First-principles data

## the aqueous oxidation of the Cd-Te bond of Cd(OH)(H2O)2-TeH (a cluster model of CdTe) by H2O2, 3 further explicit waters, etchant at 1 mol/L, multistep oxidation
ωB97M-V/SMD//B3LYP-D4 results
remark: this method missed its lab check; a structure keeps a stray imaginary mode; includes the metal's uptake of water; the metal may hold too few waters
electronic energy of the reactant complex relative to the separated reactants: -74.3 kJ/mol
electronic energy of the first intermediate relative to the separated reactants (with the bond whole and no new group other than water on the metal after the oxidant has split): -237.6 kJ/mol
electronic energy of the second transition state relative to the separated reactants (H transfer): -223.9 kJ/mol
electronic energy of the second intermediate relative to the separated reactants (with the bond whole and no new group other than water on the metal after the oxidant has split): -234.5 kJ/mol
electronic energy of the third transition state relative to the separated reactants (Cd-O forms): -219.3 kJ/mol
electronic energy of the third intermediate relative to the separated reactants (with the bond whole and a new group other than water on the metal after the oxidant has split): -242.4 kJ/mol

## the aqueous cleavage of the Si-N bond of Si(OSiH3)3-NHSiH3 (a cluster model of silicon oxynitride) by HF2⁻ with NH4⁺, 3 further explicit waters, etchant at 1 mol/L, its parts already together, associative path
ωB97M-V/SMD//B3LYP-D4 results
remark: this method missed its lab check
electronic energy of the reactant complex relative to the separated reactants: -32.5 kJ/mol
electronic energy of the first transition state relative to the separated reactants (Si-F forms and H transfer): -26.9 kJ/mol
electronic energy of the first intermediate relative to the separated reactants (adduct): -43.4 kJ/mol
electronic energy of the second transition state relative to the separated reactants (H transfer): -30.2 kJ/mol
electronic energy of the second intermediate relative to the separated reactants (adduct): -76.9 kJ/mol
electronic energy of the third transition state relative to the separated reactants (Si-N breaks): -45.0 kJ/mol

## aqueous cleavage of the Si-O bond of Si(CH3)2-O in the ring Si(CH3)2O(SiH2O)3 (a cluster model of a low-k organosilicate) by F⁻, 3 further explicit waters, etchant at 1 mol/L, associative path
ωB97M-V/SMD//B3LYP-D4 results
remark: this method missed its lab check
electronic energy of the reactant complex relative to the separated reactants: -32.2 kJ/mol
electronic energy of the first transition state relative to the separated reactants (Si-F forms): -7.1 kJ/mol
electronic energy of the intermediate relative to the separated reactants (adduct): -16.5 kJ/mol
electronic energy of the second transition state relative to the separated reactants (Si-O breaks): 2.2 kJ/mol
electronic energy of the product complex relative to the separated reactants: -14.6 kJ/mol

## Si-O bond breaking by H$_3$PO$_4$ (aqueous, SiO_xN_y cluster model SiF$_3$-OSi(NH$_2$)$_3$), 3 further explicit waters, etchant at 1 mol/L, associative path
ωB97M-V/SMD//B3LYP-D4 results
remark: this method missed its lab check
electronic energy of the reactant complex relative to the separated reactants: -75.3 kJ/mol
electronic energy of the first intermediate relative to the separated reactants (adduct): -104.4 kJ/mol
electronic energy of the second transition state relative to the separated reactants (Si-O forms): -83.4 kJ/mol
electronic energy of the second intermediate relative to the separated reactants (adduct): -121.4 kJ/mol
electronic energy of the third transition state relative to the separated reactants (2 H transfers): -103.6 kJ/mol
electronic energy of the third intermediate relative to the separated reactants (adduct): -128.0 kJ/mol

## the aqueous cleavage of the Si-N bond of Si(SiH3)3-NHSiH3 (a cluster model of silicon-rich nitride) by HF2⁻, 3 further explicit waters, etchant at 1 mol/L, associative path
ωB97M-V/SMD//B3LYP-D4 results
remark: this method missed its lab check
electronic energy of the reactant complex relative to the separated reactants: -30.4 kJ/mol
electronic energy of the first transition state relative to the separated reactants (Si-F forms and H transfer): -13.1 kJ/mol
electronic energy of the intermediate relative to the separated reactants (adduct): -60.4 kJ/mol
electronic energy of the product complex relative to the separated reactants: -86.5 kJ/mol

## hydrolysis of the Si-Si bond in Si(SiH$_3$)F$_2$-SiH$_3$ (a cluster model of silicon) in aqueous solution, 1 further explicit water, in pure water, direct path with no adduct
ωB97M-V/SMD//B3LYP-D4 results
remark: this method missed its lab check
electronic energy of the reactant complex relative to the separated reactants: -26.9 kJ/mol
electronic energy of the transition state relative to the separated reactants (Si-O forms, Si-Si breaks and H transfer): 67.4 kJ/mol
electronic energy of the product complex relative to the separated reactants: -139.6 kJ/mol

## oxidation of the Si-Si bond in the silicon cluster model Si(SiH$_3$)F$_2$-SiH$_3$ by H$_2$O$_2$ in aqueous solution, 1 further explicit water, etchant at 1 mol/L, multistep oxidation
ωB97M-V/SMD//B3LYP-D4 results
remark: this method missed its lab check
electronic energy of the reactant complex relative to the separated reactants: -26.7 kJ/mol
electronic energy of the first transition state relative to the separated reactants (Si-O forms): 24.6 kJ/mol
electronic energy of the first intermediate relative to the separated reactants (adduct): 19.7 kJ/mol
electronic energy of the second transition state relative to the separated reactants (H transfer): 41.9 kJ/mol
electronic energy of the second intermediate relative to the separated reactants (adduct): 15.9 kJ/mol
electronic energy of the product complex relative to the separated reactants: -585.7 kJ/mol

## the aqueous cleavage of the Ti-O bond of TiF3-OSi(OH)3 (a cluster model of a silicate of Ti) by HF, 3 further explicit waters, etchant at 1 mol/L, a path on which the metal first binds the new group
ωB97M-V/SMD//B3LYP-D4 results
remark: this method missed its lab check; includes the metal's uptake of water; the metal may hold too few waters; forms with a further bridge, which can be much lower, were left out
electronic energy of the reactant complex relative to the separated reactants: -102.3 kJ/mol
electronic energy of the first transition state relative to the separated reactants (Ti-F forms and H transfer): -71.4 kJ/mol
electronic energy of the first intermediate relative to the separated reactants (with the bond whole and a new group other than water on the metal): -113.7 kJ/mol
electronic energy of the second transition state relative to the separated reactants (H transfer): -105.0 kJ/mol
electronic energy of the second intermediate relative to the separated reactants (with the bond whole and a new group other than water on the metal): -117.6 kJ/mol
electronic energy of the third transition state relative to the separated reactants (Ti-O breaks): -81.2 kJ/mol